First-principles data

1. monoclinic LaPt2Sr7 (space group No. 5), compare: mixture: DFT-LDA calculated LDA band gap 0.00 eV
2. hexagonal Ag9Au6KRb2 (space group No. 191), (10-11) facet: r2SCAN meta-GGA surface energy γ 0.7 J m⁻²